r²SCAN predicts that Bi<sub>6</sub>Ti<sub>3</sub>O<sub>14</sub>Te (Pnc2) has a theoretical lowest direct bandgap of 1.20 eV.
r²SCAN predicts that Ti<sub>3</sub>AlO (Pm-3m) (remark: the magnetic order is undecided) has a net magnetic moment μ of 0.3 μ_B/atom.
PBEsol gives CaPd (Cmcm) a formation energy from the elements of -0.6 eV per atom.
r²SCAN0 gives K<sub>2</sub>Hf<sub>3</sub>O<sub>6</sub>(O<sub>2</sub>) (P2<sub>1</sub>/m) an ε(0) of 11.